DFT results

CoIr3Sb4P4 (P1) by HSE06 => V/N 17.8 Å3/atom
In₄NP₃, (11-20) film, approximately 10 Å thick, with Sb on the outermost P sites by HSE06 => E_vac − E_VBM 5.22 eV
Cu₅PdIn₂SnSb (Pm, no. 6) by MACE-MPA-0 (machine-learned potential) => Hill shear modulus 14.08 GPa, VRH Young's modulus 39.77 GPa, highest Γ-point phonon frequency of the simulation cell 206.8 cm-1, Poisson's ratio (Hill) 0.412, polycrystalline longitudinal elastic wave velocity vl 3.374 km/s, polycrystalline transverse sound velocity 1.303 km/s
Ra₂SrPo₃ (P3̄m1, no. 164) by GGA-PBEsol => compression modulus 28 GPa
Mn5Ge, (100) film, about 7 Å thick, with Fe for the outermost Mn by r²SCAN (remark: doubtful) => workfunction 4.64 eV
(010) SrCO₃ surface (P2₁/m, no. 11), 5.1 Å thick film by HSE06 => calculated smallest direct gap 5.763 eV
Rb₂CrF₆ (Fm3̄m, no. 225), neutral fluorine vacancy (V_F), 36-atom supercell by HSE06 => electronic density of states near the Fermi level (within about 0.4 eV) 0.072 states/eV per atom, spin polarisation in the vicinity of the Fermi level 100 %, total spin magnetic moment of the cell 9 μB, largest on-site spin moment 2.460 μB
Ni₆Pd₂Sn₃Sb (Pmm2, no. 25) by vdW-DF2 => E_f -0.06 eV atom⁻¹